Calculated properties

| crystal | symmetry | system | method | unpaired electrons (charge +1) | unpaired electrons (charge 0) | unpaired electrons (charge -1) | unpaired electrons (charge -2) |
|---|---|---|---|---|---|---|---|
| CaGe2O5 | Pbam, orthorhombic | germanium-site cobalt, 4e (0, 0, 0.25) | r2SCAN with HSE06 band edges | 2 | 1 | 0.00 | 3 |